Computed values

Ga5Al3SiO14 (space group R3, No. 146) was studied in DD-r²SCANH with spin-orbit coupling, where its computed band-gap energy equals 7.14 eV.

Nd3Ni6Si2 (space group Im-3m, No. 229) was studied in r²SCAN, where its average volume per atom equals 16.0 Å^3/atom.

Ti8N5 (space group P-4m2) was studied in r²SCAN, where its equilibrium crystal shape (ECS) elongation equals 1.01, its flatness of the equilibrium crystal shape equals 1, its Wulff area ratio A_{hkl}/A_total for the dominant form equals 65 %, its average surface energy γ_avg of the Wulff particle equals 1.83 J/m2 and its nanoparticle formation energy (size 5 nm) equals -1.388 eV atom⁻¹.

Sr2Si5N8 (space group Pmn21, No. 31) was studied in r²SCAN, where its G equals 97 GPa and its elastic modulus equals 245 GPa.

Within r²SCAN, the (001) facet of Ti4NiCd4 (space group I4/mmm, No. 139) is found to have an O adsorption energy (r2SCAN) of 0.67 eV.

Within r²SCAN, Sr5Rh16O32 (space group P2/m, No. 10) is found to have a G of 49 GPa and an elastic modulus of 128 GPa.

Within r²SCAN+rVV10, CuHgBeAlTe4 (space group I-4, No. 82) is found to have an effective static dielectric constant seen by a point charge of 12.2.

RuOsTe4 (space group P2/m, No. 10) was studied in r²SCAN+rVV10, where its average volume per atom equals 22.9 Å^3/atom.

Within PBEsol, Ti5SiSb3 (space group P63/mcm, No. 193) is found to have a magnetic moment of 0.00 Bohr magnetons per atom.

Within r²SCAN, the (110) facet of PbCu15ZnGa8Al7Te32 (space group P-4, No. 81) is found to have an E_surf of 0.32 J/m2.

Ti6GaC3 (space group P21/m, No. 11) was studied in r²SCAN, where its average volume per atom equals 13.1 Å^3/atom.

TlAg3Al4O12 (space group Im-3, No. 204) was studied in r²SCAN, where its mass density equals 7.06 g/cm^3, its decomposition energy ΔEd (compound minus competing phases) equals 65 meV/atom and its atomisation energy per atom equals 4.72 eV atom⁻¹.